α-cristobalite SiO2(101) with 4.9 NH2 per nm², etch step (*O)Si(OH)3 + H2O(g) → *OH + Si(OH)4(g) (H2O breaking the last Si-O back bond; once the site has reacted with 2 H2O), 1.63 nm² cell / HSE06-D3(BJ)//r2SCAN+rVV10 with a CCSD(T) cluster correction (remark: r2SCAN+rVV10 missed its lab check on barriers; a lower path may exist; the surface is metastable, as it has a lower form) / energy barrier from the adsorbed reactants to the transition state: 1.86 eV / transition-state energy minus the sum of the isolated reactant energies: 1.25 eV / backward barrier from the surface-bound products: 1.81 eV
fluorinated (-111) face of monoclinic-phase HfO$_2$ carrying 18.3 fluorine atoms per square nanometer, F atom (bonded to Mo; F-Mo 1.81 Å) of intact adsorbed MoF6, at a coverage of 0.76/nm² / r2SCAN ΔSCF on r2SCAN+rVV10 geometries (remark: its lab check passed, but had no case like this; the surface is metastable, as it has a lower form; a bond of the surface opens; less sure, as electrons probably drifted into a level that the hole pulls down) / F 1s BE (vs. E$_{vac}$ of the adsorbate-free surface, one-point calibration to experiment): 693.59 eV